Computed values

When In3Cu2Co2Sb3 (P3m1) is calculated with DFT (r2SCAN), the density of states within about 0.4 eV of the Fermi energy is 0.435 states/eV per atom.
We ran hybrid DFT (HSE06) on a neutral Sr interstitial in SrCrF4 (I4/mcm) (24-atom cell) (remark: doubtful: two programs disagree under PBEsol) and found that its largest local spin magnetic moment μ<sub>spin</sub> is 4.313 μB.